DFT results

PBEsol run on zircon-type ZrSiO4, carbon in an interstitial position, most stable configuration on the diffusion path (remark: a rival form or path lies close; not checked against measurements) finished: relaxation volume in charge state +4 with the Fermi level at the valence band maximum = 9.5 Å³, relaxation volume at charge +4, Fermi level at the bottom of the conduction band = 26.0 Å³
r2SCAN+rVV10 run on a shorted capacitor of wurtzite Al0.67Sc0.33N (0001) between Al(111) electrodes, 16 cation planes thick, ordered alloy with zigzag chains of the rarer cation, fcc Al strained to fit the film, abrupt single-domain model, planes counted from the interface that the polarization points away from (remark: not checked against measurements; an electrode reconstructed) finished: Bader charge averaged over the cations in cation plane 7 = 2.23 e, Bader charge averaged over the cations in cation plane 8 = 2.23 e, Bader charge averaged over the cations in cation plane 9 = 2.23 e, Bader charge averaged over the cations in cation plane 10 = 2.23 e, Bader charge averaged over the cations in cation plane 11 = 2.23 e, Bader charge averaged over the cations in cation plane 12 = 2.23 e